DFT results

formula, system, theory, remark, "bulk energy difference ΔE, parent phase minus monoclinic (P21/c) phase [meV per cation]"
a free-standing (112) film of 8 cation layers cut from tetragonal (P42/nmc) HfO2, "indexed on a 3.6 × 3.6 × 5.2 Å cell, with 1 × (O replaced by 2 F) on each face per 36 Å² cell", HSE06 on r2SCAN+rVV10 geometries, not checked against measurements, 154.7
"freestanding ZrO2 membrane with (101) faces and 8 cation layers, derived from the polar oIII polymorph (Pca2_1)", "polar axis c, bare", PBEsol on r2SCAN+rVV10 geometries, not checked against measurements, 52.3
a free-standing (001) film of 6 cation layers cut from tetragonal (P42/nmc) Hf0.5Zr0.5O2, "indexed on a 3.6 × 3.6 × 5.2 Å cell, Hf and Zr in alternate planes, with 1 × (O replaced by 2 Cl) on each face per 26 Å² cell", r2SCAN on r2SCAN+rVV10 geometries, not checked against measurements, 113.7